Computed values

Compound; System; Functional; Remark; Result
a regular C-C bond near the interface of SiO2 on the polar faces of 4H-SiC (model 4); 1.1 Å into the 4H-SiC from interface 1, the Si face, (0001), of 4H-SiC against SiO2, total charge 0, reaction: C-C + H2 → C-H + H-C; r²SCAN; "one path at one site in one model; not checked against measurements"; "energy change from the isolated neutral site and gaseous H2 to the initial state 0.14 eV; E_TS relative to neutral site + H2(g) 3.44 eV; ΔE_FS vs. neutral site + H2(g) -0.08 eV"
O vacancy near the interface of m-HfO2(001) on a-SiO2; 2.5 Å into the monoclinic HfO2 from interface 1, total charge 0, reaction: among the atoms of the O vacancy + H2, a step that breaks Hf-H and forms Hf-H and Hf-H; r²SCAN; "one path at one site in one model; the start was held apart, and is no minimum; not checked against measurements"; energy change from the isolated neutral site and gaseous H2 to the initial state 0.18 eV
V_O near the Al2O3/Al0.25Ga0.75N(0001) interface; 0.8 Å into the amorphous Al2O3 from interface 1, the Ga face, (0001), of Al0.25Ga0.75N against Al2O3, total charge 0, reaction: the O vacancy + H2 → 2 H on its cations; HSE06; "one path at one site in one model; an end point may not be fully relaxed; not checked against measurements"; energy change from the isolated neutral site and gaseous H2 to the initial state 0.95 eV
normal Ga-O bond near the interface of a-Al2O3 on a-InGaZnO4; 1.1 Å into the amorphous InGaZnO4 from interface 2, total charge 0, reaction: Ga-O + H2 → Ga-H + H-O; HISS; "one path at one site in one model; may include a change elsewhere in the stack; not checked against measurements"; "energy change from the isolated neutral site and gaseous H2 to the initial state 1.38 eV; E_TS relative to neutral site + H2(g) 1.92 eV; ΔE_FS vs. neutral site + H2(g) 1.64 eV"
normal Zn-O bond near the interface of a-HfO2 on a-InGa3Zn2O8; 0.3 Å into the amorphous HfO2 from interface 1, total charge 0, reaction: Zn-O + H2 → Zn-H + H-O; r²SCAN; "one path at one site in one model; the bonds that change differ from those named; not checked against measurements"; "energy change from the isolated neutral site and gaseous H2 to the initial state 0.72 eV; E_TS relative to neutral site + H2(g) 0.78 eV"
regular Al-O bond near the amorphous Al2O3/bixbyite In2O3(001) interface; 2.8 Å into the amorphous Al2O3 from interface 1, total charge 0, reaction: Al-O + H2 → Al-H + H-O; RPBE; "one path at one site in one model; the bonds that change differ from those named; not checked against measurements"; "energy change from the isolated neutral site and gaseous H2 to the initial state 1.54 eV; E_TS relative to neutral site + H2(g) 2.36 eV; ΔE_FS vs. neutral site + H2(g) 1.86 eV"
a regular Si-O bond near the interface of SiO2 on Si0.75Ge0.25(001) strained to Si; 0.6 Å into the Si0.75Ge0.25 from interface 1, total charge 0, reaction: Si-O + H2 → Si-H + H-O; RPBE; "one path at one site in one model; the reactants have a lower arrangement; not checked against measurements"; energy change from the isolated neutral site and gaseous H2 to the initial state 0.57 eV
a regular Si-Si bond near the interface of Si4O5N2 on Si(001); 1.0 Å into the Si from interface 1, total charge 0, reaction: Si-Si + H2 → Si-H + H-Si; RPBE; "one path at one site in one model; not checked against measurements"; "energy change from the isolated neutral site and gaseous H2 to the initial state 0.19 eV; E_TS relative to neutral site + H2(g) 2.39 eV; ΔE_FS vs. neutral site + H2(g) 0.84 eV"
normal Ga-O bond near the interface of a-Al2O3 on a-InGa3Zn2O8; 1.3 Å into the amorphous Al2O3 from interface 1, total charge 0, reaction: among the atoms of Ga-O + H2, a step that breaks H-H and forms O-H and Al-H; HISS; "one path at one site in one model; not checked against measurements"; "energy change from the isolated neutral site and gaseous H2 to the initial state 0.95 eV; ΔE_FS vs. neutral site + H2(g) 1.93 eV"
an O vacancy near the interface of amorphous SiO2 on β-Ga2O3(-201); 1.0 Å into the β-Ga2O3 from interface 1, total charge 0, reaction: the O vacancy + H2 → 2 H on its cations; r²SCAN; "one path at one site in one model; a lower spin state wasn't relaxed; not checked against measurements"; "energy change from the isolated neutral site and gaseous H2 to the initial state 2.24 eV; ΔE_FS vs. neutral site + H2(g) -1.28 eV"
a regular In-O bond near the interface of amorphous Al2O3 on amorphous In3GaZn2O8; 1.7 Å into the amorphous In3GaZn2O8 from interface 1, total charge 0, reaction: In-O + H2 → In-H + H-O; HSE06; "one path at one site in one model; not checked against measurements"; "energy change from the isolated neutral site and gaseous H2 to the initial state 0.99 eV; E_TS relative to neutral site + H2(g) 1.45 eV; ΔE_FS vs. neutral site + H2(g) 1.37 eV"
V_O near the a-HfO2/a-Al2O3 interface; 1.9 Å into the amorphous Al2O3 from interface 1, total charge 0, reaction: the O vacancy + H2 → 2 H on its cations; RPBE; "one path at one site in one model; not checked against measurements"; "energy change from the isolated neutral site and gaseous H2 to the initial state 0.32 eV; E_TS relative to neutral site + H2(g) 1.14 eV; ΔE_FS vs. neutral site + H2(g) -0.72 eV"